Calculated properties

1. La2Ni2In(201) surface [P4/mbm], no spin: DFT-r2SCAN work function φ 2.85 eV
2. Zn7IrO4(O2)6 [P1]: DFT-r2SCAN highest magnetic moment on any atom 0.46 μB, μ_0M_s 0.00 T, lowest energy among non-FM spin configurations, referenced to FM -5 meV per magnetic atom